At the r2SCAN level, the (100) surface of P3N5 (space group P21/c, monoclinic) shows a surface energy γ of 0.9 J m⁻².